Calculated properties

crystal, case, functional, remark, result
Al2O3/As-terminated In0.5Ga0.5As(001), "Al atom (bonded to 5 O at 1.84 to 2.12 Å and 1 As at 2.73 Å; bonded to the added O; 1.4 Å into the amorphous Al2O3 from the interface) at an As dangling bond (backed by one Al, one Ga and one In) with added OH (charge -1; spin moment 1 μB; 0.1 Å into the In0.5Ga0.5As from the interface) in a stack", HSE06 ΔSCF, atoms' shifts narrowly missed their lab check; one small model of the interface; the alloy is an ordered stand-in; the mean of any spin-split line; the passivant doesn't stay bonded at the defect; the defect has rebonded away from its first site; the frozen core made Al's shifts 12% off in test molecules, "Al 2p BE shift (reference: mean peak position inside the amorphous Al2O3, defect absent) -0.77 eV"
rhombohedral perovskite AlLaO3, "Si-vacancy pair (Si_{Al}–V_{O}), charge +1, atom: Al with 5 O at 1.84 to 1.88 Å, 2.0 Å from the defect", r2SCAN ΔSCF, "such values missed their lab check, which had only other elements", "E_B(Al 2p) − E_B(Al 2p, perfect crystal) -0.16 eV; initial-state term of ΔE_B(Al 2p) (defective minus perfect crystal) 0.19 eV; final-state relaxation contribution to the Al 2p BE shift from the perfect-lattice value -0.35 eV"
amorphous InGaZn4O7 with an amorphous Al2O3 overlayer, Al atom (bonded to 4 O at 1.70 to 1.80 Å; 2.7 Å from the defect's centre; 1.4 Å into the amorphous InGaZn4O7 from the interface) at an O vacancy with added N (charge +2; spin moment 1 μB; 0.6 Å into the amorphous InGaZn4O7 from the interface) in a stack, r2SCAN ΔSCF on HSE06 geometries, atoms' shifts narrowly missed their lab check; one small model of the interface; the mean of any spin-split line; includes a wider rearrangement of the stack; the frozen core made Al's shifts 12% off in test molecules, Al 2p binding energy shift with respect to the same atom without the defect 0.44 eV